Calculated properties

Calculations on an Al vacancy near the interface of SiO2 on the polar faces of Al0.25Ga0.75N (0.6 Å into the Al0.25Ga0.75N from interface 1, the metal face, (0001), of Al0.25Ga0.75N against SiO2, at a site bonded to 3 N + 1 O) with HSE06 (remark: one site in one model; this method missed its lab check) yield a vertical level above valence band of Al0.25Ga0.75N (charge -2 to -3) of 3.65 eV, a relaxation energy after the vertical transition (charge -2 to -3) of 0.83 eV, a vertical level above valence band of Al0.25Ga0.75N (charge -3 to -2) of 2.11 eV, a relaxation energy after the vertical transition (charge -3 to -2) of 0.70 eV and a mass-weighted displacement ΔQ between the charge states (-2/-3) of 1.7 amu^½ Å.